{"formula": "tetragonal In4SnTe5", "sg": "I4/mmm", "case": "(110)-oriented surface, 12.4 Å thin film", "xc": "mBEEF", "work function Φ [eV]": 4.59}
{"formula": "Ga2Te5", "sg": "Cmc21", "xc": "TM", "remark": "doubtful: it includes the strain energy of another functional's geometry", "formation energy [eV/atom]": -0.24}
{"formula": "Rb2PdCl4F2", "sg": "C2/m", "case": "Co substituting for Pd, 1 in 4", "xc": "DFT-r2SCAN", "cell parameter a [angstrom]": 11.79, "unit-cell parameter b [angstrom]": 6.785, "cell length c [angstrom]": 6.926, "mean distance between the dopant and its 2 nearest neighbours [angstrom]": 1.842, "volume change per atom [%]": -0.510}
{"formula": "monoclinic La6SiP2S3", "sg": "C2/m", "case": "neutral vacant S site (site 2 of 2), 36 atoms/cell", "xc": "DFT-r2SCAN", "average outward relaxation of the first-neighbor shell around the defect [angstrom]": 0.046, "maximum atomic displacement in the host lattice [angstrom]": 0.057}